{"compound": "In2Al4As5Bi", "space_group": "P3m1, No. 156", "method": "r2SCANh", "computed band gap [eV]": 0.73}
{"compound": "CaTa2O6 (calcium metatantalate)", "space_group": "P4/mmm, No. 123", "method": "HSE06", "computed band gap [eV]": 3.52, "experiment": "CaTa2O6 (phase not stated): band gap 4.0 eV"}
{"compound": "Ga2Pb2O5", "space_group": "Immm, No. 71", "system": "on the lattice of Pb2Al2O5", "method": "GW (G0W0@HSE06)", "computed band gap [eV]": 3.74}
{"compound": "Pd3Ni3GeSi5", "space_group": "P4mm", "system": "-2.4% uniaxial strain along [110]", "method": "HSE12s", "computed band gap [eV]": 0.00}
{"compound": "RbBr (rubidium bromide)", "space_group": "R3m, No. 160", "method": "r2SCAN", "computed band gap [eV]": 4.75, "experiment": "RbBr (Fm-3m): band gap 7.7 eV (single crystal)"}
{"compound": "HgCl2 (mercury(II) chloride)", "space_group": "Pnma, No. 62", "method": "RS-DDH", "computed band gap [eV]": 5.37, "experiment": "band gap 4.4 eV"}
{"compound": "Ti3S4Te2", "space_group": "P3m1, No. 156", "method": "PBEsol+DMFT", "computed band gap [eV]": 0.00}
{"compound": "InHf4C2Sb", "space_group": "P-6m2, No. 187", "system": "at 2.5 GPa", "method": "HSE06", "computed band gap [eV]": 0.00}
{"compound": "rokühnite (H4FeO2Cl2)", "system": "+3% uniaxial strain along [001], other dimensions held", "method": "vdW-DF-cx", "remark": "doubtful", "computed band gap [eV]": 0.00}
{"compound": "In2KTlO2", "space_group": "Cm, No. 8", "method": "HSE06", "computed band gap [eV]": 0.00}
{"compound": "GaScY2N4", "space_group": "I-4m2, No. 119", "method": "BLYP", "computed band gap [eV]": 0.79}
{"compound": "ZrSnSe4", "space_group": "P2/m", "method": "revTPSS", "computed band gap [eV]": 0.00}
{"compound": "Pb8S5SeTe2", "space_group": "P2/m, No. 10", "system": "+1.5% uniaxial strain along [001]", "method": "HSE06", "computed band gap [eV]": 0.56}
{"compound": "AlGa2As2P", "space_group": "P3m1, No. 156", "method": "M06-SX", "computed band gap [eV]": 1.80}
{"compound": "ZnHg3STe3", "space_group": "R3m, No. 160", "method": "r2SCANh", "computed band gap [eV]": 0.54}
{"compound": "NaCl3", "space_group": "R-3m", "system": "+0.5% uniaxial strain along [1-100]", "method": "LDA", "computed band gap [eV]": 2.08}
{"compound": "MoWSn2Se8", "space_group": "P3m1, No. 156", "system": "+2.25% shear strain between [0001] and [1-100]", "method": "rev-vdW-DF2", "computed band gap [eV]": 0.00}
{"compound": "CaGeAs2O8", "space_group": "C2/m, No. 12", "method": "revTPSS", "computed band gap [eV]": 2.99}
{"compound": "VLuPO", "space_group": "Pmma, No. 51", "system": "on the lattice of LuVAsO", "method": "r2SCAN", "computed band gap [eV]": 0.51}
{"compound": "In3Ga2SbAs4", "space_group": "Cm", "method": "r2SCAN", "computed band gap [eV]": 0.00}
{"compound": "Ni2RhW", "space_group": "I4/mmm, No. 139", "system": "-1% biaxial strain in the (100) plane", "method": "r2SCAN", "computed band gap [eV]": 0.00}
{"compound": "Co2PtPd", "space_group": "Pmmm", "method": "HSE06", "computed band gap [eV]": 0.00}
{"compound": "Ba2BiBr", "space_group": "R-3m", "method": "LDA", "computed band gap [eV]": 0.86}
{"compound": "CaAg2", "space_group": "P6/mmm", "method": "HSE03", "computed band gap [eV]": 0.00}
{"compound": "Ti5In", "space_group": "Cmmm", "method": "r2SCAN+SOC", "computed band gap [eV]": 0.00}
{"compound": "GaInB2As4", "space_group": "Cm, No. 8", "method": "HSE06", "computed band gap [eV]": 0.89}
{"compound": "Fe2MnScC", "space_group": "P4/mmm, No. 123", "method": "r2SCAN", "computed band gap [eV]": 0.00}
{"compound": "SrB2PbO6", "space_group": "R-3, No. 148", "method": "CAM-B3LYP", "computed band gap [eV]": 6.68}
{"compound": "HfTa2Ge2", "space_group": "P4/mbm", "system": "+2% uniaxial strain along [110], other dimensions held", "method": "HSE06", "computed band gap [eV]": 0.00}
{"compound": "LiNaFr2Te2", "space_group": "P-4m2, No. 115", "method": "SOGGA11-X", "computed band gap [eV]": 4.03}
{"compound": "CaSiF6 (calcium fluorosilicate)", "space_group": "R-3, No. 148", "system": "-1% uniaxial strain along [0001]", "method": "HSE06", "computed band gap [eV]": 9.76}
{"compound": "WO3 (tungsten(VI) oxide)", "space_group": "P-42_1m, No. 113", "system": "+1.5% shear strain between [110] and [001]", "method": "mBJ", "computed band gap [eV]": 2.30, "experiment": "unstrained WO3 (monoclinic): band gap 2.6 eV (approximate value)"}